crystal, case, theory, remark, "single-hop diffusion barrier, easiest hop [eV]", "transition-state solution energy for the easiest hop, relative to bulk lithium [eV]"
additional lithium atom in the amorphous Ti47N33O20 matrix, "optimized from starting points in the largest free-volume pockets, avg. over sites", r2SCAN meta-GGA, this method missed its lab check; a learned potential made the glass; single hops understate the barrier to diffusion, 0.71, 0.03